Cs6BiSbTe6 (space group R3m)
functional: TASK
hole mass (harmonic mean over directions): 1.506 m_e

K2SCl6 (space group Fm-3m)
functional: r2SCAN meta-GGA
hole mass (harmonic mean over directions): 1.905 m_e

ordered ZnS0.2Se0.6Te0.2 (space group R3m)
functional: PBEsol+D3(BJ)
hole mass (harmonic mean over directions): 0.261 m_e

KIrS2 (space group R3m)
functional: DFT (PBEsol)
hole mass (harmonic mean over directions): 0.957 m_e
shear modulus (Hill average): 40.05 GPa
Young's modulus (Hill average): 102.3 GPa
elastic constant C11: 169.3 GPa
elastic constant C12: 60.91 GPa

CsIBrF (space group I4/mmm)
functional: mTASK
remark: doubtful
hole mass (harmonic mean over directions): 2.081 m_e

ordered Cd0.25Zn0.75Te (space group Pmm2)
functional: optB88-vdW
hole mass (harmonic mean over directions): 0.192 m_e

ordered K1.25Na0.75O (space group Imm2)
functional: DFT (PBEsol)
remark: doubtful
hole mass (harmonic mean over directions): 3.432 m_e

ordered CdGeP1.5As0.5 (space group C2)
functional: DFT (PBEsol)
hole mass (harmonic mean over directions): 0.104 m_e
shear modulus (Hill average): 34.78 GPa
Young's modulus (Hill average): 89.53 GPa
Poisson's ratio (Hill average): 0.287
longitudinal speed of sound in a polycrystal: 4.881 km/s
transverse speed of sound in a polycrystal: 2.667 km/s

Na2PtS2 (space group Immm)
functional: rev-vdW-DF2
hole mass (harmonic mean over directions): 1.130 m_e

K2SiF2Br2Cl2 (space group Fmmm)
functional: r2SCAN meta-GGA
remark: doubtful
hole mass (harmonic mean over directions): 1.247 m_e

RaCa2As2 (space group P-3m1)
functional: r2SCAN meta-GGA
remark: doubtful
hole mass (harmonic mean over directions): 1.077 m_e

Ca5MgS6 (space group C2/m)
functional: r²SCAN+D3(BJ)
hole mass (harmonic mean over directions): 0.531 m_e

CdInGaGeN4 (space group I-4)
functional: HSE06 hybrid DFT
hole mass (harmonic mean over directions): 0.368 m_e
energy of mixing from CdIn2GeN4 and CdGa2GeN4 in the I-42m structure: -5.663 meV/atom

Hf2ZrSnS8 (space group C2/m), sheet, 3 layers
functional: r²SCAN+D3(BJ)-ATM+SOC
hole mass (harmonic mean over directions): 0.369 m_e

Ca3SiO (space group Imma)
functional: mTASK
hole mass (harmonic mean over directions): 0.193 m_e

rubidium manganese trichloride (space group P4/mbm)
functional: DFT (PBEsol)
remark: not the ground state; doubtful
hole mass (harmonic mean over directions): 0.537 m_e

ordered MoSe0.5Te1.5 (space group Cm), atomically thin sheet, 3 layers thick
functional: rVV10
remark: doubtful
hole mass (harmonic mean over directions): 2.061 m_e

Zn3HgS3Se (space group Amm2)
functional: r2SCAN meta-GGA
hole mass (harmonic mean over directions): 0.319 m_e

SnSSe (space group P63mc)
functional: LAK
hole mass (harmonic mean over directions): 0.906 m_e

strontium yttrium oxide (space group Cmcm)
functional: DFT (PBEsol)
remark: doubtful
hole mass (harmonic mean over directions): 1.395 m_e

ordered BiSe0.5S1.5 (space group Cm)
functional: rev-vdW-DF2
hole mass (harmonic mean over directions): 0.322 m_e
energy of mixing from BiSe2 and BiS2 in the C2/m structure: 2.955 meV/atom

Ca4BiTe2Br (space group I4/mmm)
functional: r2SCAN meta-GGA
hole mass (harmonic mean over directions): 0.506 m_e

SbNS (space group P21/c)
functional: HSE06+D3(BJ)
hole mass (harmonic mean over directions): 0.398 m_e

CaSiO3 (space group Cmcm)
functional: r2SCAN meta-GGA
hole mass (harmonic mean over directions): 1.130 m_e
shear modulus (Hill average): 151.0 GPa
Young's modulus (Hill average): 366.1 GPa
Poisson's ratio (Hill average): 0.212
longitudinal speed of sound in a polycrystal: 10.01 km/s
transverse speed of sound in a polycrystal: 6.049 km/s
measured: CaSiO3 (wollastonite, P-1): longitudinal speed of sound 7.48 km/s, transverse speed of sound 4.26 km/s